DFT results

Compound	Space group	System	Functional	Remark	Result
AlP (F-43m) with Cd on 3.12% of the Al sites (7.6×10²⁰ cm⁻³)	-	periodic array of neutral dopants, at the undoped r2SCAN lattice, no spin-orbit coupling	TASK on r2SCAN geometries	not checked against measurements	energy of the lowest VBM-derived level in the doped crystal relative to the undoped VBM -0.367 eV; Bloch spectral weight of the lowest level of the split VBM 22 %; dopant-induced energy shift of the second-lowest-lying state split from the valence-band edge 0.177 eV; SW of the 2nd-lowest VBM sublevel 75 %
exchange reaction BBr3(g) + SiH2Cl2(g) → BHBr2(g) + SiHBrCl2(g)	-	-	r2SCAN-D4//ωB97X-D3(BJ)	not checked against measurements	heat of reaction ΔH at 298 K -23.9 kJ mol⁻¹
pristine Mo(110) after an uptake of 7.2 H atoms nm⁻²	-	recoil ejection of H from the surface, outermost surface H, 3-fold coordinated to Mo, kicked straight out along the normal, lateral cell area 0.84 nm², 0 K	r2SCAN+rVV10 on r2SCAN geometries	the same calculation in r2SCAN missed its lab check on differences between elements' cohesive energies	ΔE for removal of neutral H to infinity (all atoms frozen) 3.25 eV
theta-aluminum oxide	-	vacancy–fluorine complex (V(O)–F(O)), charge 0, spin 1/2, on the O site with 3 Al at a mean 1.83 Å and the O site with 3 Al at a mean 1.79 Å, about C1 symmetry, nucleus: O with 4 Al at 1.79 to 2.04 Å, 3.06 Å from the atom with the most spin	PBEsol on HSE06 geometries	-	¹⁷O isotropic hyperfine coupling constant -66.4 MHz; electron–nuclear dipolar coupling constant T for ¹⁷O (A∥ = A_iso + 2T) -5.57 MHz; ¹⁷O quadrupole coupling constant -1.17 MHz; Voronoi atomic spin population ρ 0.053 electrons
bare wurtzite ZnO(10-10)	-	surface Zn atom (bonded to 3 O, and to F of the adsorbate; level with the adsorbate-free surface's top heavy atom) beside reacted ClF3 (split into ClF2 (on O and Zn) and F (on Zn)), coverage 0.75 per nm²	r2SCAN on r2SCAN+rVV10 geometries	other products may be lower	Bader atomic charge q(Zn) in the electronic ground state 1.32 e; Bader charge of Zn with the core hole (hole charge included) 1.91 e
interstitial oxygen near the interface between amorphous HfO2 and the underlying amorphous SiO2	-	1.0 Å into the amorphous HfO2 from interface 2, bonded to 2 Hf + 1 O at charge +2, bonded to 2 Hf + 1 Si at charge -2, Fermi level at the VBM of amorphous HfO2, against O2 molecules	r²SCAN	one site in one model; the defect moves or rebonds away from this site; not checked against measurements	formation energy of the defect with charge q = 0 0.39 eV; formation energy of the defect with charge q = -1 1.99 eV
a free-standing (100) film of 6 cation layers cut from antipolar orthorhombic (Pbca) HfO2	-	indexed on a 10.0 × 5.2 × 5.0 Å cell, with 1 HCl taken up on each face per 26 Å² cell	PBEsol on r2SCAN+rVV10 geometries	not checked against measurements; the bare film is only metastable	adsorption energy per HCl relative to the bare film (negative if favorable) -1.932 eV
wurtzite GaN	P63mc	B on Ga's site next to Mn on Ga's site, charge 0, C1 symmetry, local vibrational mode: the 7th highest of 9, in a phonon gap	r²SCAN	its lab check passed, but had no case like this	harmonic vibrational frequency 463 cm⁻¹; harmonic local-mode frequency with boron-10 substituted for the defect's boron-11 atom 465 cm⁻¹
In2O3 in the amorphous state	-	O atom (bonded to 4 In; 3.47 Å from the defect) at two interstitial H from a split H2 (charge 0; as one H on metal and a hydroxyl; the metals nearest to either H are In at 1.7 Å, In at 2.7 Å, In at 2.8 Å, In at 2.9 Å and In at 3.2 Å)	r²SCAN	such values missed their lab check; a learned potential made the glass; includes a lasting rearrangement of the glass	¹⁷O quadrupole coupling constant (C_Q) -1.90 MHz; EFG asymmetry parameter η 0.77
β-Si3N4(0001) functionalized with 6.0 NH2 and 6.0 NH per square nanometer	-	reaction N-Zr(NMe2)3* + N2H4 → N-Zr(NMe2)2(NHNH2)* + HNMe2 (co-reactant's ligand exchange; following N-H* + Zr(NMe2)4 → N-Zr(NMe2)3* + HNMe2; the grafted Zr is bonded to one NH and one NH2 of the surface), computational cell spanning 1.50 nm^2	r2SCAN+rVV10	-	highest occupied level of the slab relative to the vacuum level before the reaction -4.28 eV; energy of the slab's lowest unoccupied state relative to the vacuum level before reaction -1.00 eV; Δμ_z per cell at the TS relative to the surface before reaction (z along the outward normal) 0.29 e Å
2H-molybdenum disulphide	#194	chlorine–carbon complex (Cl(S)–C(S)), 2H polytype, at the measured lattice, charge -1, atom: Cl with 3 Mo at 2.56 Å, 1 C at 2.81 Å and 8 S at 3.19 to 3.30 Å, part of the defect	PBEsol ΔSCF on r2SCAN geometries	such values missed their lab check, which had only other elements	Cl 2p core-level shift with respect to Cl_S in the +1 charge state -1.71 eV
bare (001)-oriented monoclinic WO3 surface	-	ordered monolayer of the thiol C6HF5S (R-SH → RS* + H*, R = pentafluorophenyl, H* on a surface anion), 3.69 molecules per square nanometre, with 2 in the computational cell	rev-vdW-DF2	this kind of calculation missed its lab check; such changes were mostly too negative; protons moved, so the layer isn't quite the equation's product	change in work function after coating, taken as the vacuum-level step with band bending neglected -0.21 eV
layered hexagonal (held flat) GaN with Zn on 8.33% of the cation sites and Zr on 8.33% of the cation sites	-	clamped to the wurtzite phase's (0001) plane at 0% biaxial strain, one quasi-random Ga40Zn4Zr4N48 cell	GGA-PBEsol	not checked against measurements	energy referenced to the wurtzite film 423.1 meV per formula unit
CaF2 (calcium fluoride)	#225	vacancy–oxygen complex (V(F)–O(F)), ground-state structure at each charge state q	HSE	the supercell may bias an open shell's anisotropy; not checked against measurements	ΔE_form at ε_vol = -1.5% (hydrostatic), q = +1, E_F at VBM 22 meV; ΔE_form at ε_vol = +1.5% (hydrostatic), q = +1, E_F at VBM -24 meV; formation energy shift for q = +1 at E_F = E_V under -2% in-plane biaxial strain on (001), energetically preferred orientation 78 meV; formation energy shift for q = +1 at E_F = E_V under +2% in-plane biaxial strain on (001), energetically preferred orientation 22 meV; formation energy at -1% strain under [110] uniaxial stress relative to the unstrained crystal, charge state +1, energetically most favourable orientation, Fermi level at the valence band maximum 5 meV; formation energy at +1% strain under [110] uniaxial stress relative to the unstrained crystal, charge state +1, energetically most favourable orientation, Fermi level at the valence band maximum 2 meV
near-interface V_O–F complex for SiO2 on Si0.75Ge0.25(110) pseudomorphically strained to Si	-	0.3 Å into the a-SiO2 from interface 1	r²SCAN	one site in one model; a metastable level in HSE06; the same calculation in HSE06 missed its lab check	+1/0 trap level above the Si0.75Ge0.25 valence band edge 0.37 eV; 0/-1 trap level above the Si0.75Ge0.25 valence band edge 0.40 eV
non-crystalline Ga-Zn oxide of metal composition Ga:Zn = 2:1	-	O atom (bonded to 2 Ga and 1 Zn; 2.41 Å from the defect) at interstitial H (charge +1; as a hydroxyl; nearest metals Ga at 2.3 Å, Ga at 2.5 Å, Ga at 2.5 Å, Ga at 2.7 Å and Zn at 2.8 Å)	HSE06 on r2SCAN geometries	such values missed their lab check; a learned potential made the glass; includes a lasting rearrangement of the glass	¹⁷O quadrupole coupling constant (C_Q) 5.35 MHz
unpassivated (110) face of rutile-structured GeO2	-	ordered monolayer of the carboxylic acid C5H10O2 (R-COOH → RCOO* + H*, R = butyl, H* on a surface anion)	optB88-vdW on rev-vdW-DF2 geometries	not checked against measurements; sensitive to the slab's thickness; a small difference, which magnifies errors	reaction energy ΔE_r per molecule inserted into the monolayer (from 2.80 to 3.74 molecules/nm², negative if downhill) -1.8 eV
a (111) superlattice of perovskite BaTiO3 and BaZrO3	-	3 and 1 cation planes in turn, stress-free, space group P1, pseudocubic axes a ≤ b ≤ c, single domain at 0 K and fixed strain	GGA-PBEsol	the same calculation in r2SCAN+rVV10 missed its lab check; functionals give different space groups; the cell is polar, so this may be a frozen ferroelectric's response	minimum principal static relative permittivity 56.2; second-largest principal static dielectric constant 105; static relative permittivity ε_r (maximum principal value) 195
unsupported 8-cation-layer (011) slab cleaved from ferroelectric o-Hf0.5Zr0.5O2 (Pca21)	-	polar axis [001], Hf planes alternating with Zr planes, adsorbed F⁻ (positive face) and F on O sites (negative face), each at a coverage of 2 per 37 Å²	one-shot HSE06 on r2SCAN+rVV10 orbitals and geometries	not checked against measurements; includes the effect of the field from its faces' net charge; the bare film is only metastable; it may have no barrier to the lower form; only metastable	ΔE per added surface charge pair vs. the bare slab (HF consumed, H2O released, ΔE < 0 is favorable) -2.236 eV
anatase titanium dioxide	#141	bismuth-for-titanium substitution, total magnetic moment 1 μB for q = 0 and 0 μB for q = -1	HISS	one charge is never the lowest (negative U)	mass-weighted displacement ΔQ between charge states 0 and -1 1.54 amu^½ Å; maximum displacement of any atom between the q = 0 and q = -1 geometries 0.12 angstrom
Al/Ru-terminated RuAl(110) with an adlayer of N atoms	-	periodic surface cell of 1.01 square nanometres	rev-vdW-DF2	not checked against measurements; lies above a mixture of thinner and denser layers in rev-vdW-DF2	average formation energy per adsorbate at a coverage of 8.9 nm⁻², relative to gas-phase N2 -0.32 eV; average formation energy per adsorbate at a coverage of 9.9 nm⁻², relative to gas-phase N2 -0.14 eV
Al8SbAs7	#216	oxygen-for-antimony substitution, chemically ordered alloy	HSE	this method missed its lab check	highest stable charge q 1 e; lowest charge state that is stable -1 e
substitutional B at the C site near the interface between SiO2 and the polar faces of 4H-SiC	-	1.3 Å inside 4H-SiC from interface 1, SiO2/4H-SiC on the (0001) Si face	TASK	one site in one model; one charge is only metastable; includes a wider rearrangement of the stack; the same calculation in HSE06 missed its lab check	(+1/0) charge transition level above the VBM of 4H-SiC -1.73 eV
the reaction Ni(CH3NC(CH3)NCH2)* → Ni* + CH3NC(CH3)NCH2* on Al-terminated Ni2Al3(10-11)	-	-	optB88-vdW//rev-vdW-DF2	this method puts whole depositions too far uphill	reaction energy at infinite separation of the adsorbed species -0.25 eV
bare RuO2(110)	-	ordered monolayer of the phosphonic acid C12H27O3P (R-PO(OH)2 → RPO3H* + H*, R = dodecyl, H* on a surface anion), 2.55 molecules per nm², 1 per cell	rev-vdW-DF2	r2SCAN+rVV10's magnetism here may be an artefact; without spin, though the layer may be magnetic	N_gauche in the tails 0 per cell; average number of bonds anchoring the adsorbate to the surface 2 per molecule; average distance from the adsorbate's O to the surface Ru atoms it is bonded to 2.06 angstrom
Zn atom migration along the coincidence-matched Rh(111)/TiN(111) heterointerface with Ti-terminated TiN	-	16:13 surface unit cells, twist angle 13.9°, in-plane strain in TiN of -0.4% and -0.4%	RPBE	the same calculation in r2SCAN missed its lab check; an idealized interface; metastable, as the host can rebuild around the defect	segregation energy relative to the most stable site in bulk Rh (negative = favourable) -0.15 eV
monoclinic zirconium dioxide	-	arsenic-for-oxygen substitution, O site surrounded by 3 Zr atoms averaging 2.09 Å away, m_tot(q = 0) = 1 μB, m_tot(q = -1) = 0 μB	r²SCAN	it has rearranged away from the named sites; one charge is never the lowest (negative U); the host also self-traps holes; such barriers missed their lab check, and real ones can be far lower	nonradiative hole capture barrier in the Marcus approximation, charge state -1 before capture 0.99 eV
β-Ga2O3	C2/m	Be on Ga's site next to S on O's site, charge 0, spin 1/2, on the Ga site with 4 O at a mean 1.84 Å and the O site with 3 Ga at a mean 1.91 Å, about Cs symmetry, nucleus: S with 1 Be at 2.17 Å and 2 Ga at 2.32 Å, part of the defect and with the most spin	HSE	this charge is never the stable one	quadrupole coupling constant (QCC) eQV_zz/h for sulfur-33 -37.9 MHz; EFG asymmetry parameter η 0.01; Voronoi atomic spin population ρ 0.737 electrons; spin-up minus spin-down s occupation in the atom's PAW sphere 0.015 electrons; integrated p spin density inside the atomic PAW sphere 0.472 electrons; integrated d spin density inside the atomic PAW sphere 0.001 electrons
a-InGaZnO4 (cooling rate 270 K/ps)	-	O atom (neighbours Zn at 1.98 Å (which has 4 O), Zn at 2.11 Å (3 O), In at 2.13 Å (6 O), In at 2.16 Å (5 O); 2.82 Å from the defect) at an O vacancy (charge 0; the missing O was bonded to 2 In and 1 Zn; nearest metals Zn at 1.7 Å, In at 1.8 Å, In at 2.3 Å, Ga at 3.2 Å and Ga at 3.2 Å)	LAK with a full core hole on r2SCAN geometries	such values missed their lab check; a learned potential made the glass	E_onset(with defect) − E_onset(without defect) for the same atom's O K-edge absorption -0.32 eV; O K-edge NEXAFS centroid shift referenced to the same atom without the defect -0.01 eV
perovskite RbNbO3	-	stress-free, space group Amm2, pseudocubic axes a ≤ b ≤ c	r2SCAN+rVV10	this method missed its lab check; the perovskite cell is probably only metastable; the soft mode is very sensitive to the pseudopotentials; the cell is polar, so this may be a frozen ferroelectric's response; one mode may be slightly unstable	frequency of the soft mode polarized along a 42 cm⁻¹; soft phonon frequency for polarization along b 315 cm⁻¹; c-axis soft-mode frequency 315 cm⁻¹; ratio of the soft-mode dielectric strength to the ionic permittivity along a 0.99; Δε_soft/ε_ion along b 0.40; c-axis soft-mode contribution normalized to the c-axis ionic dielectric constant 0.40
free-standing Hf0.5Zr0.5O2 slab (parent phase: tetragonal P42/nmc, orientation: (101), cation layers: 6)	-	indexed on a 3.6 × 3.6 × 5.2 Å cell, Hf and Zr in alternate planes, bare, doped with 1 Ce for Hf per 45 Å² cell, dopants in the middle layers	r2SCAN+rVV10	not checked against measurements; the k-mesh can miss a band edge	E_vac − E_VBM averaged over both surfaces 7.15 eV; electron affinity averaged over both surfaces 5.14 eV; theoretical energy band gap (counting any surface states) 2.0 eV
bare GaAs(110) surface	-	C atom (bonded to 3 F and C; C-F 1.34 to 1.35 Å, C-C 1.53 Å) of intact adsorbed hexafluoroacetylacetone (enol), coverage = 0.74/nm2	r2SCAN+rVV10	-	height h above the top non-H atom of the adsorbate-free slab 3.6 angstrom